Calculated properties

diffusion of the Al vacancy along the Σ5 (210)[001] symmetric tilt grain boundary in L12 Al3Sc; r²SCAN (remark: not checked against measurements); migration energy barrier in the [001] direction 0.71 eV; migration energy barrier in the [1-20] direction 0.44 eV; lowest-direction migration energy relative to bulk -0.61 eV; migration barrier in the easiest direction minus the bulk's, plus the segregation energy -1.47 eV
CH2CHCH2 overlayer on IrAl(110) with both Al and Ir exposed, 1.02 nm² cell; rev-vdW-DF2; work function for an areal density of 1.0 adsorbates per nm² 4.66 eV; Δq_Bader per adsorbate (mean, negative for electron gain) at 1.0 nm⁻² -0.23 e; work function for an areal density of 2.0 adsorbates per nm² 4.32 eV; Δq_Bader per adsorbate (mean, negative for electron gain) at 2.0 nm⁻² -0.28 e; work function for an areal density of 2.9 adsorbates per nm² 3.97 eV; Δq_Bader per adsorbate (mean, negative for electron gain) at 2.9 nm⁻² -0.32 e
originally adsorbate-free amorphous InGaZnO4 following oxygen-to-chlorine exchange (0.9 O removed per nm², 2 Cl added per O removed), 1.16 nm² cell; r2SCAN+rVV10 (remark: from a provisional projection; one patch of a glass that a learned potential made); back-bond strength as mean ICOHP before modification, Zn–O bonds that stay intact at surface Zn bonding to 1 added Cl -1.87 eV; ⟨ICOHP⟩ of intact Zn–O backbonds, after modification, surface Zn with 1 added Cl -1.85 eV
hydroxylated monoclinic ZrO2(-111), with 4.5 bridging OH per nm², reaction O-H* + Hf(NEtMe)4 → O-Hf(NEtMe)3* + HNEtMe (first ligand exchange), 1.33 nm² cell; transition-state theory on r2SCAN+rVV10 (remark: this method missed its lab check on barriers; crowded by its periodic images); log₁₀ of the first-order rate constant for reaction from the adsorbed state, in s⁻¹, at 100 °C 10.5; log₁₀ of the first-order rate constant for reaction from the adsorbed state, in s⁻¹, at 200 °C 11.0; log₁₀ of the first-order rate constant for reaction from the adsorbed state, in s⁻¹, at 300 °C 11.3; log₁₀ of the first-order rate constant for reaction from the adsorbed state, in s⁻¹, at 400 °C 11.5
*Ti(CH3)Cl2 → *TiCl2 + *CH3 on the Al-terminated (110) facet of Al3Ti; harmonic transition-state theory on r2SCAN+rVV10//rev-vdW-DF2 (remark: the same calculation in rev-vdW-DF2 missed its lab check on barriers; may include the slab's own magnetism); log10 k_fwd (s⁻¹) at 200 °C 7.8; log10 k_fwd (s⁻¹) at 300 °C 8.8; log10 k_fwd (s⁻¹) at 400 °C 9.6
Mn substituting for Al at the Σ3 (111)[1-10] symmetric tilt grain boundary in CsCl-type RuAl, 1.62 solute atoms per nm²; LDA + Landauer transport (remark: the same calculation in r2SCAN missed its lab check on pure metals' clean boundaries; the solute hardly binds there; the solute's site lies off the boundary plane; what a magnetic solute adds depends strongly on the functional; may not be converged); specific resistance, ↑ spin channel only 3.19 fΩ m²; specific resistance, ↓ spin channel only 2.99 fΩ m²
a-SiO2 surface covered with fluorine at 4.1 atoms/nm², reaction Mo(CO)6 → Mo(CO)5* + CO, 1.45 nm² cell; r2SCAN+rVV10 (remark: one patch of a glass that a learned potential made; the slab has a lower form); d(Mo–F) of the new bond in the product 2.51 Å
the aqueous cleavage of the Si-As bond of SiH2(OH)-AsH2 (a cluster model of arsenic-doped silicon) by water, 3 further explicit waters, in pure water, direct path with no adduct; LC-ωPBE-D3(BJ)/SMD//B3LYP-D4 (remark: this method missed its lab check); complexation free energy at 25 °C (reactant complex minus separated reactants) 13.8 kJ/mol; free energy of TS1 with respect to the isolated reactants at 25 °C (Si–O bond forming, Si–As bond breaking, hydrogen transfer) 82.9 kJ/mol; Gibbs free energy change from the separated reactants to the bond-cleaved intermediate bearing a new group on the central atom at 25 °C 56.7 kJ/mol; free energy of the product complex with respect to the isolated reactants at 25 °C -54.7 kJ/mol